We ran r2SCAN+rVV10 on the reaction Mo(CO)6 → Mo(CO)5* + CO* at a full inhibitor layer of acetylacetone (enol) (bound by Hacac → C5H7O2* + ½ H2; 3.4 per nm²) on TiN(100) (clean surface) (slab cell with a surface area of 1.78 nm²) and found that its atoms-in-molecules (AIM) charge of the reacting Ti atom at the transition state is 1.89 e, its atoms-in-molecules (AIM) charge of the reacting Mo atom at the transition state is 1.37 e and its atoms-in-molecules (AIM) charge of the reacting C atom at the transition state is 1.15 e.